DFT results

According to r2SCAN meta-GGA, Sr2(Cl2)(SeO4)2 [No. 12] has a principal component of the electric field gradient at the chlorine site of 56.4 ×10²¹ V/m², an asymmetry parameter of the electric field gradient at Cl of 0.02, a Cl quadrupolar coupling magnitude of 111 MHz and a maximum chlorine nuclear quadrupole resonance (NQR) frequency of 55.7 MHz.

At the r2SCAN+U shifted to the HSE06 gap level, MnZrO3 [No. 148] shows a direct absorption onset at α = 1 μm⁻¹ of 4.68 eV, a calculated absorption onset relative to the band gap of 0.08 eV, a direct absorption onset at α = 10 μm⁻¹ of 4.77 eV, an absorption coefficient at 589 nm from direct transitions of 0.00 per μm and a maximum theoretical PV efficiency for a 0.5-micrometer-thick absorber (direct absorption only) of 0.0 %.

At the r2SCAN meta-GGA level, dinickel boride (Ni2B) [No. 12] shows a closest B–B contact distance of 1.85 Å and a shortest Ni–B bond length of 1.98 Å.

According to r2SCAN meta-GGA, Nb2CrSi2 [No. 127] has a principal component of the electric field gradient at the niobium site of 1.59 ×10²¹ V/m², an asymmetry parameter of the electric field gradient at Nb of 0.89, a Nb quadrupolar coupling magnitude of 12.3 MHz, a maximum niobium nuclear quadrupole resonance (NQR) frequency of 1.91 MHz, a principal component of the electric field gradient at the chromium site of -2.46 ×10²¹ V/m² and an asymmetry parameter of the electric field gradient at Cr of 0.00.